Crystal	Symmetry	Case	Functional	Remark	Result
bare RuAl (110) substrate	-	C atom (in C8H12Pt; bonded to 3 H and C) of reacted Pt(MeCp)Me3 (split into C8H12Pt (on Al and Ru), CH3 (on Al and Ru) and H (on Ru)), coverage 1.00 per nm²	r2SCAN on r2SCAN+rVV10 geometries	other products may be lower	Q_Bader of C (ground state) -0.03 e; net Bader charge of the core-ionized carbon atom, core-hole charge included -1.14 e; number of electrons gained by the adsorbate on core-hole formation from Bader analysis, which overestimates the charge transfer 0.62
amorphous SiO₂ at a free-OH density of 1.4 nm⁻²	-	reaction Si* + CH3COOH(g) → Si(CH3COO)* + H* (on O) at a top Si atom (originally bonded to 4 O), 1.45 nm² cell	RPBE//r2SCAN+rVV10	not checked against measurements; one patch of a glass that a learned potential made; the site is in a strained three-membered ring; the surface is metastable, as it has a lower form	ligand-uptake reaction energy -0.81 eV
clean (110) surface of molybdenum	-	one impact of a neutral 25 eV F atom, incident along the normal, on a line that passes 0.87 Å from Mo at the top and 0.84 Å from Mo 2.1 Å below the top, slab at 0 K, depths below the host's highest atom, negative above it	r2SCAN molecular dynamics	one trajectory, not a mean	nearest-neighbor distance of the projectile at t = 0.5 fs 3.04 Å; nearest-neighbor distance of the projectile at t = 4.3 fs 2.44 Å; nearest-neighbor distance of the projectile at t = 7.9 fs 1.86 Å; nearest-neighbor distance of the projectile at t = 11.8 fs 1.36 Å; nearest-neighbor distance of the projectile at t = 13.2 fs 1.29 Å; nearest-neighbor distance of the projectile at t = 17 fs 1.57 Å
the gas-phase reaction CuO → Cu + O	-	-	ωB97M-V//PBE0-D3(BJ)	not checked against measurements	Δ_rH(298 K) 283.5 kJ mol⁻¹
InGaZnO₄ (amorphous)	-	Zn atom (bonded to 4 O; 3.67 Å from the defect) at interstitial H (charge -1; as a hydroxyl; nearest metals Ga at 2.7 Å, In at 2.8 Å, In at 2.8 Å, Zn at 2.9 Å and In at 2.9 Å)	HSE06 on r2SCAN geometries	such values missed their lab check; a learned potential made the glass; it may ionize in a larger cell; metals trap two of the electrons, and in HSE06 such forms are almost never as stable as charge +1	C_Q(⁶⁷Zn) 20.4 MHz
TaP	I4₁md, no. 109	-	PBEsol + non-self-consistent spin-orbit coupling on rescaled r2SCAN geometries	not checked against measurements	bulk Sharvin conductance per unit area in the [111̄] direction at 300 K 0.0236 ×10¹⁵ S/m²
wurtzite GaN	P63mc	Au on Ga's site, charge -2	r2SCAN	-	Bader charge of one N atom 2.2 Å from the defect center -1.51 e; mean QTAIM charge q(N) of 3 atoms 2.3 Å from the centre of the defect -1.54 e; mean QTAIM charge q(Ga) of 3 atoms 3.1 Å from the centre of the defect 1.62 e; mean QTAIM charge q(Ga) of 6 atoms 3.2 Å from the centre of the defect 1.62 e; mean QTAIM charge q(Ga) of 2 atoms 3.3 Å from the centre of the defect 1.62 e
periodic bulk crystal of LaF₃	P-3c1	etch reaction LaF3(s) + 2 HCOOH(g) → LaF(HCOO)2(g) + 2 HF(g)	rev-vdW-DF2//r2SCAN+rVV10	only r2SCAN+rVV10 has a lab check's verdict	overall ΔE per removed atom 3.78 eV
Ru	P6₃/mmc, no. 194	slip by 1/3[11̄00] on the (0001) plane, under 2% tensile biaxial strain in the plane	r2SCAN	-	magnitude of the slip vector 1.592 Å
Pd(100) with one top-layer Pd atom replaced by Ti	-	-	r2SCAN+rVV10 on rescaled rev-vdW-DF2 geometries	the same calculation in rev-vdW-DF2 missed its lab check on pure metals	E_sub (Ti replacing Pd, solid Ti and Pd as references) -2.71 eV; segregation energy ΔE_seg referenced to a like site 3.9 Å beneath the surface (negative values favour this site) 0.79 eV
Pd2Si	P-62m	(10-11) surface, outer planes as cut: Pd/Pd/Pd/Si at depths of 0.0/0.3/0.8/1.0 Å	rev-vdW-DF2	not checked against measurements	surface energy (at mid-range chemical potentials) 1.8 J m⁻²; surface energy (Si-poor limit) 1.7 J m⁻²; surface energy (Si-rich limit) 1.8 J m⁻²
charge-compensated Al/Ge co-doped polar orthorhombic ZrO₂ (Pca2_1) with Al on 6.25% and Ge on 3.12% of cation sites and vacancies on 1.56% of O sites	-	stress-free, one quasi-random Zr29Al2GeO63 cell	r2SCAN+rVV10	the polar phase is strongly distorted	average AIM (Bader) charge of Al 2.59 e; average AIM (Bader) charge of Zr 2.69 e; average AIM (Bader) charge of Ge 2.56 e; average AIM (Bader) charge of O -1.36 e